Calculated properties

- (11-20) Ge4S2SeTe surface (R3m, No. 160), 7.8 Å thick film: DFT (PBEsol) conduction band minimum below the vacuum level 4.09 eV
- As4Co3La2Rh (P-4m2, No. 115): DFT (PBEsol) C13 109.2 GPa, C33 234.9 GPa, C44 87.39 GPa, Poisson's ratio (Voigt–Reuss–Hill average) 0.291